Simulation summary

crystal	system	theory	remark	harmonic normal-mode frequency [1/cm]	harmonic frequency with H replaced by D [1/cm]
OH-covered monoclinic HfO$_2$(-111) (2.3 terminal OH nm⁻², 2.3 bridging OH nm⁻²)	band of the O-H stretch of hydrogen-bonded OH bonded to two Hf (the 3rd highest in wavenumber of 3 such; one mode per cell) at the reacting site after the step O-H* + TaCl5 → O-TaCl4* + HCl, 1.3 nm² supercell	r²SCAN+rVV10	such values missed their lab check in r2SCAN+rVV10; the product may have lower forms	3062	2234